DFT results

Calculations on PbCuHgO₄ (space group Imma, No. 74) with r2SCAN+U yield an average net Bader charge per Pb atom of 2.09 e, an average net Bader charge per Cu atom of 1.22 e, an average net Bader charge per Hg atom of 1.01 e and an average net Bader charge per O atom of -1.08 e.

Calculations on CuInAl₄Se₈ (space group C2, No. 5) with DFT (r2SCAN) yield an average net Bader charge per Cu atom of 0.43 e, an average net Bader charge per In atom of 1.16 e, an average net Bader charge per Al atom of 2.21 e and an average net Bader charge per Se atom of -1.30 e.

Calculations on AuScSnTe3 (space group Cmcm) with r2SCAN+rVV10 yield an average net Bader charge per Au atom of -0.54 e, an average net Bader charge per Sc atom of 1.67 e, an average net Bader charge per Sn atom of 0.75 e and an average net Bader charge per Te atom of -0.63 e.

Calculations on Sc2V4Zn3N3 (space group C2/c) with DFT (r2SCAN) yield an average net Bader charge per Sc atom of 1.62 e, an average net Bader charge per V atom of 1.14 e, an average net Bader charge per Zn atom of -0.81 e and an average net Bader charge per N atom of -1.78 e.

With DFT (r2SCAN), we obtain for KNaTiO₃ (space group C2/c, No. 15) an average net Bader charge per K atom of 0.84 e, an average net Bader charge per Na atom of 0.87 e, an average net Bader charge per Ti atom of 2.22 e and an average net Bader charge per O atom of -1.31 e.

Calculations on Se₂O₅ (space group P2₁/c, No. 14) with r2SCAN+rVV10 yield an average net Bader charge per Se atom of 2.52 e and an average net Bader charge per O atom of -1.01 e.

With DFT (r2SCAN), we obtain for Ca₃CuAl₄ (space group Pmmn, No. 59) an average net Bader charge per Ca atom of 1.34 e, an average net Bader charge per Cu atom of -1.95 e and an average net Bader charge per Al atom of -0.52 e.

Calculations on BaCuTiSe3 (space group Cmcm) with DFT (r2SCAN) yield an average net Bader charge per Ba atom of 1.44 e, an average net Bader charge per Cu atom of 0.36 e, an average net Bader charge per Ti atom of 1.60 e and an average net Bader charge per Se atom of -1.13 e.

Calculations on Rb₂SeBr₆ (space group Fm3̄m, No. 225) with r2SCAN+rVV10 yield an average net Bader charge per Rb atom of 0.87 e, an average net Bader charge per Se atom of 0.87 e and an average net Bader charge per Br atom of -0.43 e.

Calculations on ZrFe₅Si₃ (space group P4/mmm, No. 123) with DFT (r2SCAN) yield an average net Bader charge per Zr atom of 1.56 e, an average net Bader charge per Fe atom of 0.07 e and an average net Bader charge per Si atom of -0.63 e.

With DFT (r2SCAN), we obtain for ScZrSn2 (space group P2/c) an average net Bader charge per Sc atom of 1.43 e, an average net Bader charge per Zr atom of 1.23 e and an average net Bader charge per Sn atom of -1.33 e.

With DFT (r2SCAN), we obtain for WPd₉Zn₂ (space group P4/mmm, No. 123) an average net Bader charge per W atom of 1.20 e, an average net Bader charge per Pd atom of -0.25 e and an average net Bader charge per Zn atom of 0.54 e.